| Crystal | Space group | Method | Remark | Ratio of bulk modulus to shear modulus | Longitudinal wave speed cL [km/s] | Shear sound velocity [km/s] | Debye sound velocity vD [km/s] | Debye temp. [K] | Minimal lattice thermal conductivity (k_min) [W/m-K] |
|---|---|---|---|---|---|---|---|---|---|
| Sc2Ti4Al3N3 | C2/c | r2SCAN | metallic, and in good metals electrons carry most of the heat | 1.33 | 8.50 | 5.21 | 5.75 | 711 | 1.8 |
| Y4Ga2O | I4/mmm | r2SCAN | metallic, and in good metals electrons carry most of the heat | 1.49 | 5.28 | 3.14 | 3.48 | 363 | 0.79 |
| Au3Ge | I4/mmm | r2SCAN | metallic, and in good metals electrons carry most of the heat | 12.5 | 3.00 | 0.81 | 0.92 | 105 | 0.38 |
| HoCoSn | Pnma | r2SCAN | metallic, and in good metals electrons carry most of the heat | 1.56 | 4.00 | 2.36 | 2.61 | 283 | 0.64 |
| Ni5Ir3 | Cmmm | r2SCAN | metallic, and in good metals electrons carry most of the heat | 2.16 | 5.28 | 2.82 | 3.15 | 410 | 1.2 |
| TiRhAs | Pnma | r2SCAN | metallic, and in good metals electrons carry most of the heat | 2.36 | 6.03 | 3.14 | 3.51 | 424 | 1.1 |
| ordered Mg1.5Zn1.5As2 | Cm | r2SCAN | - | 1.91 | 4.74 | 2.63 | 2.93 | 312 | 0.71 |
| Ta2VIr | Fm-3m | r2SCAN | metallic, and in good metals electrons carry most of the heat | 2.58 | 4.93 | 2.49 | 2.80 | 333 | 0.88 |
| K7Ta(SO4)6 | R-3 | r2SCAN | - | 1.84 | 4.12 | 2.32 | 2.58 | 303 | 0.76 |
| Sc3Pd2Al | P4/mmm | r2SCAN | metallic, and in good metals electrons carry most of the heat | 3.59 | 4.75 | 2.14 | 2.42 | 272 | 0.72 |
| Hf6InSn | Pm-3 | r2SCAN | metallic, and in good metals electrons carry most of the heat | 2.07 | 3.87 | 2.10 | 2.34 | 250 | 0.58 |
| Ag2HgGeTe3Se | Cm | r²SCAN+rVV10 | - | 3.22 | 2.87 | 1.34 | 1.51 | 145 | 0.32 |
| Fe2NiCu | Pmmm | r2SCAN | metallic, and in good metals electrons carry most of the heat | 2.31 | 5.79 | 3.03 | 3.39 | 448 | 1.3 |
| RbRhSe2 | R-3m | r2SCAN | - | 1.84 | 4.11 | 2.30 | 2.56 | 264 | 0.58 |
| Y4Ti3SnO14 | R-3m | r2SCAN | - | 1.84 | 8.03 | 4.51 | 5.02 | 653 | 1.8 |
| CaYPtZn | Amm2 | r2SCAN | metallic, and in good metals electrons carry most of the heat | 2.76 | 3.75 | 1.85 | 2.08 | 217 | 0.51 |